Crystal & Space group & Case & Theory & Calculated energy band gap [eV] \\
\hline
ZrTiSiGe & No. 25 & [100] axis strained uniaxially by -3% & GGA-PBEsol & 0.00 \\